DFT results

SnTeSe (No. 12) by r²SCAN+rVV10 -> bulk modulus B 29 GPa